| crystal | system | theory | remark | result |
|---|---|---|---|---|
| amorphous multicomponent oxide with In, Ga and Zn cations in a mole ratio of 3:1:2 | O atom (neighbours In at 2.05 Å (which has 5 O), In at 2.08 Å (5 O), In at 2.20 Å (6 O); 2.98 Å from the defect) at an O vacancy (charge +2; the missing O was bonded to 1 In, 1 Ga and 2 Zn; nearest metals Zn at 2.0 Å, Zn at 2.3 Å, In at 2.6 Å, Ga at 2.6 Å and In at 3.3 Å), broadened by 1 eV, energy scale aligned to the experimental peak of ZnO | LAK with a full core hole on r2SCAN geometries | such values missed their lab check; a learned potential made the glass | peak energy of the O K-edge absorption (5th of 5 peaks) 544.0 eV |
| amorphous multicomponent oxide with In, Ga and Zn cations in a mole ratio of 2:1:2 | O atom (neighbours Zn at 2.05 Å (which has 4 O), In at 2.16 Å (5 O), In at 2.32 Å (5 O), In at 2.32 Å (5 O)), pristine, quenched model 1, 1 eV broadening, energies calibrated against the measured ZnO peak | r2SCAN with a full core hole | such values missed their lab check; a learned potential made the glass | peak energy of the O K-edge absorption (5th of 5 peaks) 545.6 eV |
| amorphous InGaZnO₄ cooled from the melt at 3 K/ps | O atom (neighbours Ga at 1.80 Å (which has 4 O), Zn at 1.96 Å (4 O), In at 2.16 Å (5 O)), pristine, quenched model 1, 1 eV broadening, energies calibrated against the measured ZnO peak | r2SCAN with a full core hole | such values missed their lab check; a learned potential made the glass | peak energy of the O K-edge absorption (5th of 6 peaks) 545.4 eV; peak energy of the O K-edge absorption (6th of 6 peaks) 547.1 eV |
| amorphous multicomponent oxide with In, Ga and Zn cations in a mole ratio of 1:2:1 | O atom (neighbours Zn at 1.98 Å (which has 5 O), Ga at 2.01 Å (5 O), In at 2.18 Å (5 O), In at 2.25 Å (5 O); 2.79 Å from the defect) at an O vacancy (charge +2; the missing O was bonded to 3 In; nearest metals In at 2.3 Å, In at 2.5 Å, In at 2.7 Å, Ga at 3.3 Å and Ga at 3.9 Å), broadened by 1 eV, energy scale aligned to the experimental peak of ZnO | r2SCAN with a full core hole | such values missed their lab check; a learned potential made the glass | peak energy of the O K-edge absorption (5th of 5 peaks) 542.7 eV |
| amorphous multicomponent oxide with In, Ga and Zn cations in a mole ratio of 10:1:1 | O atom (neighbours Zn at 1.99 Å (which has 5 O), In at 2.00 Å (5 O), In at 2.05 Å (5 O)), pristine, quenched model 2, 1 eV broadening, energies calibrated against the measured ZnO peak | LAK with a full core hole on r2SCAN geometries | such values missed their lab check; a learned potential made the glass | peak energy of the O K-edge absorption (5th of 5 peaks) 545.0 eV |
| amorphous multicomponent oxide with In, Ga and Zn cations in a mole ratio of 4:1:1 | O atom (neighbours Zn at 1.98 Å (which has 5 O), In at 2.13 Å (4 O), In at 2.16 Å (6 O), In at 2.22 Å (6 O); 2.96 Å from the defect) at an O vacancy (charge 0; the missing O was bonded to 2 In, 1 Ga and 1 Zn; nearest metals Ga at 1.3 Å, In at 2.0 Å, In at 2.4 Å, Zn at 2.5 Å and In at 3.5 Å), broadened by 1 eV, energy scale aligned to the experimental peak of ZnO | r2SCAN with a full core hole | such values missed their lab check; a learned potential made the glass | peak energy of the O K-edge absorption (5th of 6 peaks) 541.5 eV; peak energy of the O K-edge absorption (6th of 6 peaks) 543.4 eV |
| amorphous multicomponent oxide with In, Ga and Zn cations in a mole ratio of 2:1:1 | O atom (neighbours Ga at 1.86 Å (which has 5 O), Zn at 1.87 Å (4 O), In at 2.05 Å (5 O); 2.51 Å from the defect) at an O vacancy (charge +2; the missing O was bonded to 2 In and 2 Zn; nearest metals Zn at 2.2 Å, Zn at 2.4 Å, In at 2.5 Å, In at 2.7 Å and Ga at 2.9 Å), broadened by 1 eV, energy scale aligned to the experimental peak of ZnO | r2SCAN with a full core hole | such values missed their lab check; a learned potential made the glass; includes a lasting rearrangement of the glass | peak energy of the O K-edge absorption (5th of 5 peaks) 545.6 eV |
| amorphous multicomponent oxide with In, Ga and Zn cations in a mole ratio of 1:1:4 | O atom (neighbours Zn at 2.01 Å (which has 4 O), In at 2.10 Å (5 O), Zn at 2.10 Å (5 O), In at 2.17 Å (5 O)), pristine, quenched model 3, 1 eV broadening, energies calibrated against the measured ZnO peak | LAK with a full core hole on r2SCAN geometries | such values missed their lab check; a learned potential made the glass | peak energy of the O K-edge absorption (5th of 5 peaks) 544.9 eV |
| amorphous multicomponent oxide with In, Ga and Zn cations in a mole ratio of 5:1:6 | O atom (neighbours Zn at 1.98 Å (which has 4 O), In at 2.07 Å (4 O), Zn at 2.09 Å (4 O), Zn at 2.13 Å (4 O); 2.54 Å from the defect) at an O vacancy (charge +2; the missing O was bonded to 2 In and 2 Zn; nearest metals In at 2.5 Å, Zn at 2.6 Å, Zn at 2.6 Å, Zn at 2.6 Å and In at 2.7 Å), broadened by 1 eV, energy scale aligned to the experimental peak of ZnO | LAK with a full core hole on r2SCAN geometries | such values missed their lab check; a learned potential made the glass | peak energy of the O K-edge absorption (5th of 5 peaks) 544.8 eV |
| amorphous multicomponent oxide with In, Ga and Zn cations in a mole ratio of 2:2:1 | O atom (neighbours Zn at 1.89 Å (which has 4 O), In at 2.05 Å (5 O), In at 2.07 Å (6 O)), pristine, quenched model 2, 1 eV broadening, energies calibrated against the measured ZnO peak | LAK with a full core hole on r2SCAN geometries | such values missed their lab check; a learned potential made the glass | peak energy of the O K-edge absorption (5th of 5 peaks) 542.4 eV |
| amorphous multicomponent oxide with In, Ga and Zn cations in a mole ratio of 3:1:1 | O atom (neighbours Ga at 2.01 Å (which has 5 O), In at 2.20 Å (5 O), In at 2.20 Å (5 O), In at 2.27 Å (5 O)), pristine, quenched model 3, 1 eV broadening, energies calibrated against the measured ZnO peak | r2SCAN with half a core hole | such values missed their lab check; a learned potential made the glass | peak energy of the O K-edge absorption (5th of 5 peaks) 544.3 eV |
| amorphous In2O3 | O atom (neighbours In at 2.13 Å (which has 5 O), In at 2.24 Å (5 O), In at 2.29 Å (5 O), In at 2.52 Å (6 O); 2.71 Å from the defect) at an O vacancy (charge +2; the missing O was bonded to 3 In; nearest metals In at 2.2 Å, In at 2.4 Å, In at 2.6 Å, In at 3.2 Å and In at 3.6 Å), 1 eV broadening, energy scale calibrated to ZnO's measured peak | LAK with a full core hole on r2SCAN geometries | such values missed their lab check; a learned potential made the glass | peak energy of the O K-edge absorption (5th of 5 peaks) 544.6 eV |
| amorphous multicomponent oxide with In, Ga and Zn cations in a mole ratio of 1:3:2 | O atom (neighbours Zn at 1.88 Å (which has 4 O), Zn at 1.95 Å (4 O), In at 2.12 Å (5 O)), pristine, quenched model 2, 1 eV broadening, energies calibrated against the measured ZnO peak | r2SCAN with a full core hole | such values missed their lab check; a learned potential made the glass | peak energy of the O K-edge absorption (5th of 5 peaks) 545.2 eV |
| amorphous In-Zn oxide (In:Zn = 1:3) | O atom (neighbours Zn at 1.97 Å (which has 5 O), Zn at 1.98 Å (4 O), Zn at 2.02 Å (5 O), In at 2.21 Å (6 O)), defect-free, quenched sample 1, 1 eV broadening, energy scale calibrated to ZnO's measured peak | LAK with a full core hole on r2SCAN geometries | such values missed their lab check; a learned potential made the glass | peak energy of the O K-edge absorption (5th of 5 peaks) 544.2 eV |
| amorphous Ga2O3 | O atom (neighbours Ga at 1.83 Å (which has 4 O), Ga at 1.87 Å (5 O), Ga at 2.19 Å (5 O)), defect-free, quenched sample 3, 1 eV broadening, energy scale calibrated to ZnO's measured peak | LAK with a full core hole on r2SCAN geometries | such values missed their lab check; a learned potential made the glass | peak energy of the O K-edge absorption (5th of 5 peaks) 547.2 eV |
| In-Ga-O in the amorphous phase (In:Ga at. ratio 3:1) | O atom (neighbours Ga at 1.88 Å (which has 4 O), Ga at 1.94 Å (5 O), In at 2.12 Å (5 O); 2.93 Å from the defect) at an O vacancy (charge 0; the missing O was bonded to 3 In and 1 Ga; nearest metals Ga at 1.6 Å, In at 1.9 Å, In at 2.4 Å, In at 2.5 Å and In at 3.7 Å), broadened by 1 eV, energy scale aligned to the experimental peak of ZnO | LAK with a full core hole on r2SCAN geometries | such values missed their lab check; a learned potential made the glass | peak energy of the O K-edge absorption (5th of 5 peaks) 544.5 eV |